Calculated properties

When Ag2ZnGeS2Te2 (Fmm2) is calculated with PET-OMat-S (machine-learned potential), the GH is 12.94 GPa, the Young's modulus (Voigt–Reuss–Hill average) is 35.53 GPa, the Poisson's ratio (Voigt–Reuss–Hill average) is 0.373, the polycrystalline longitudinal sound velocity is 3.486 km/s, the transverse acoustic velocity vT in polycrystalline form is 1.568 km/s and the Debye temperature ΘD from the average sound velocity is 176.5 K. When indium bismuthide (P4/nmm) is calculated with r²SCAN (remark: doubtful: it relaxed to a cell whose proportions differ from the given one's by over 8%), the electronic density of states near the Fermi level (within about 0.2 eV) is 0.248 states/eV per atom and the average vF is 6.580 10⁵ m/s.